First-principles data

compound  space group  case  theory  remark  result
TiCoNiZn  F-43m  Ir_Co, 1-in-8 replacement  r2SCAN  doubtful  net μ_spin per cell 8.196 Bohr magnetons; maximum atom-resolved spin moment 1.398 Bohr magnetons
K4IrO4  C2/m  F_O, 1-in-16 replacement  r2SCAN+D3(BJ)  doubtful  net μ_spin per cell 11 Bohr magnetons